Calculated properties

HISS predicts that ordered Ga$_{0.6}$Al$_{0.4}$P$_{0.6}$Sb$_{0.4}$ (100) [No. 44] (6.1 Å film) has an electron affinity of 4.8 eV.